Calculated properties

rev-vdW-DF2 predicts that SiF3N(CH3)2(ads) → SiF2N(CH3)2(ads) + F(ads) on CoSi2(110) with mixed Co/Si termination (remark: the saddle is mainly another motion than the bond's breaking) has a length of the breaking Si-F bond in the transition state of 1.73 Å, a magnitude of the imaginary vibrational wavenumber at the saddle point, slab kept rigid of 44 cm-1, a net atomic Bader charges summed over the adsorbate in the transition state of -0.33 e and a ΔZPE‡ (forward) of -0.03 eV.
rev-vdW-DF2 gives SiF4(ads) → SiF3(ads) + F(ads) on Si-terminated IrSi(011), axes b < a < c, at an Si precoverage of 15.3 nm⁻² (1.57 nm² of surface per periodic cell) (remark: the surface itself rearranges; the layer is metastable; DFT didn't follow the whole path) a length of the breaking Si-F bond in the transition state of 1.90 Å, a magnitude of the imaginary vibrational wavenumber at the saddle point, slab kept rigid of 84 cm-1, a net atomic Bader charges summed over the adsorbate in the transition state of -0.62 e and a ΔZPE‡ (forward) of -0.05 eV.